Computed values

[GGA-PBEsol] AgCuBa2Ge6 (Amm2): DOS within ~0.4 eV of EF = 0.260 states/eV per atom, polycrystalline shear modulus in the Voigt-Reuss-Hill approximation = 39.46 GPa, E_Hill = 99.06 GPa, maximum zone-centre vibrational frequency of the computational cell = 208.6 cm⁻¹, mixing enthalpy with respect to I4mm BaCuGe3 and I4mm BaAgGe3 = -2.830 meV atom⁻¹, isotropic Poisson ratio (VRH) = 0.255
[GGA-PBEsol] Mg3Cu2Tl (P4/mmm): DOS within ~0.2 eV of EF = 0.284 states/eV per atom
[rVV10] VSeCl (C2/m), on the lattice of VSCl: lowest Γ-point phonon frequency excluding acoustic modes (imaginary reported as negative) = 94.55 cm⁻¹
[AK13] Hf2ZrSSe5 (P3m1), uniaxially strained by -1.5% along [11-20], zero transverse strain: theoretical band gap = 0.81 eV
[GGA-PBEsol] ordered Cd0.125Hg0.5Zn0.375Se (R3m): elastic constant C44 = 15.84 GPa, isotropic Poisson ratio (VRH) = 0.355, longitudinal wave velocity of the polycrystalline aggregate = 3.370 km s⁻¹, polycrystalline shear wave velocity = 1.598 km s⁻¹, θD from the mean sound velocity = 180.1 K
[GGA-PBEsol] ordered CsK1.5Na0.5H2F (C2): mean high-frequency relative permittivity = 2.709, long-wavelength index of refraction (isotropic average) = 1.646
[HSE06 hybrid DFT] WAlSe3S (Amm2) (remark: doubtful: the cells may differ in a second way, such as a distortion that only some of them made, so their differences needn't come from the stated change): DOS within ~0.4 eV of EF = 0.221 states/eV per atom
[r2SCAN meta-GGA] RhNb2Si2 (P4/mbm): DOS within ~0.2 eV of EF = 0.589 states/eV per atom